{"compound": "In2Ga4Te5Se", "space_group": "Cm", "method": "PET-OMAD-S+D3(BJ) (machine-learned potential)", "enthalpy of formation [eV atom⁻¹]": -0.3}